Calculated properties

Mo4TeS7 [#160] | SG4 (remark: doubtful: it includes the strain energy of another functional's geometry) | E_mix (ref. MoS2 and MoTe2, both R3m): 6.462 meV per atom